Calculated properties

crystal; system; method; remark; BE(Co 2p3/2) relative to the Fermi edge with single-line experimental calibration [eV]
bare Co(0001); "surface Co atom (bonded to 9 Co, and to Al of the adsorbate; 0.2 Å above the adsorbate-free surface's top heavy atom; one of 2 alike) beside the adsorbed product of the step AlHMe2 → AlMe2* + H*, coverage 1.19 per nm²"; r²SCAN ΔSCF on r²SCAN+rVV10 geometries; "its lab check passed, but had no case like this; its calibration, in a metal, may not carry over; the product may have lower forms; about the mean of a spin-split line"; 778.35